{"compound": "P on Ta's site in amorphous Ta75Si25", "system": "mean over sites", "method": "RPBE on r2SCAN geometries", "remark": "not checked against measurements; a learned potential made the glass; only 2 sites gave a value; sites were chosen for an easy hop of the host's atom", "binding energy to a neighboring Ta vacancy (positive = attractive) [eV]": -0.08, "E_m (hop into adjacent Ta vacancy) [eV]": 0.84, "Q − Q_self for the vacancy hop, with Ta as the self-diffusing atom (barrier difference less binding) [eV]": 0.49}
{"compound": "gallium in place of an tantalum atom in amorphous Ru37Ta37N26", "system": "mean over sites", "method": "PBEsol on r2SCAN geometries", "remark": "not checked against measurements; a learned potential made the glass; only 2 sites gave a value; sites were chosen for an easy hop of the host's atom", "binding energy to a neighboring Ta vacancy (positive = attractive) [eV]": -0.17, "E_m (hop into adjacent Ta vacancy) [eV]": 0.40, "Q − Q_self for the vacancy hop, with Ta as the self-diffusing atom (barrier difference less binding) [eV]": -0.98}
{"compound": "Al on Ta's site in amorphous Ta50C25N25", "system": "mean over sites", "method": "RPBE on r2SCAN geometries", "remark": "not checked against measurements; a learned potential made the glass; only 1 site gave a value; sites were chosen for an easy hop of the host's atom", "binding energy to a neighboring Ta vacancy (positive = attractive) [eV]": 0.23}
{"compound": "La on Ta's site in amorphous Ta4N", "system": "mean over sites", "method": "PBEsol on r2SCAN geometries", "remark": "not checked against measurements; a learned potential made the glass; only 1 site gave a value; sites were chosen for an easy hop of the host's atom", "binding energy to a neighboring Ta vacancy (positive = attractive) [eV]": -0.10, "E_m (hop into adjacent Ta vacancy) [eV]": 0.11, "Q − Q_self for the vacancy hop, with Ta as the self-diffusing atom (barrier difference less binding) [eV]": -1.26}
{"compound": "rhenium in place of an tantalum atom in amorphous Ta75Si25", "system": "mean over sites", "method": "PBEsol on r2SCAN geometries", "remark": "not checked against measurements; a learned potential made the glass; sites were chosen for an easy hop of the host's atom", "binding energy to a neighboring Ta vacancy (positive = attractive) [eV]": -0.09, "E_m (hop into adjacent Ta vacancy) [eV]": 1.26, "Q − Q_self for the vacancy hop, with Ta as the self-diffusing atom (barrier difference less binding) [eV]": 0.94}
{"compound": "zinc in place of an tantalum atom in amorphous TaN", "system": "mean over sites", "method": "r2SCAN", "remark": "not checked against measurements; a learned potential made the glass; only 1 site gave a value; sites were chosen for an easy hop of the host's atom", "binding energy to a neighboring Ta vacancy (positive = attractive) [eV]": 0.30}
{"compound": "niobium in place of an tantalum atom in amorphous Ir45Ta55", "system": "mean over sites", "method": "PBEsol on r2SCAN geometries", "remark": "not checked against measurements; a learned potential made the glass; only 2 sites gave a value; sites were chosen for an easy hop of the host's atom", "binding energy to a neighboring Ta vacancy (positive = attractive) [eV]": 0.06, "E_m (hop into adjacent Ta vacancy) [eV]": 0.38}
{"compound": "antimony in place of an tantalum atom in amorphous Ta50Si20N30", "system": "mean over sites", "method": "RPBE on r2SCAN geometries", "remark": "not checked against measurements; a learned potential made the glass; some hops differ from the host atom's; sites were chosen for an easy hop of the host's atom", "binding energy to a neighboring Ta vacancy (positive = attractive) [eV]": 0.82, "Q − Q_self for the vacancy hop, with Ta as the self-diffusing atom (barrier difference less binding) [eV]": -2.11}
{"compound": "hafnium in place of an tantalum atom in amorphous Ir45Ta55", "system": "mean over sites", "method": "RPBE on r2SCAN geometries", "remark": "not checked against measurements; a learned potential made the glass; only 1 site gave a value; sites were chosen for an easy hop of the host's atom", "binding energy to a neighboring Ta vacancy (positive = attractive) [eV]": 0.66, "E_m (hop into adjacent Ta vacancy) [eV]": 0.10}
{"compound": "copper in place of an tantalum atom in amorphous Ta39Al14N47", "system": "mean over sites", "method": "PBEsol on r2SCAN geometries", "remark": "not checked against measurements; a learned potential made the glass; some hops differ from the host atom's; sites were chosen for an easy hop of the host's atom", "binding energy to a neighboring Ta vacancy (positive = attractive) [eV]": -0.43, "Q − Q_self for the vacancy hop, with Ta as the self-diffusing atom (barrier difference less binding) [eV]": -0.73}